[r2SCAN] AlB2-type CrB2 in P6/mmm: relative change in magnetic moments Δm/m at ΔV/V = +1% = 2.05 %